Computed values

rVV10 run on molybdic oxide-II (space group P2_1/m) finished: minimum distance from Mo to any other atom = 1.692 Å